Within r²SCAN, Co$_{2}$Mo$_{2}$Zr$_{3}$Si$_{2}$ (space group Pnma) (remark: the magnetic order is undecided) is found to have a largest atomic magnetic moment of 0.74 μ_B, a magnetic polarization J of 0.00 T, an absolute value of the spin polarization at E$_{F}$ of 0.00 % and an E(lowest non-FM order) − E(FM) of -3 meV per magnetic atom.